## Ba2Ag4Sn3Pb in P-4m2, No. 115
r2SCAN results
calculated bandgap: 0.0 eV

## L12 FePd3, uniaxially strained by -0.8% along [110]
PBEsol+DMFT results
calculated bandgap: 0.0 eV
experiment: unstrained FePd3 (Pm-3m): band gap 0 eV (a metal, no gap)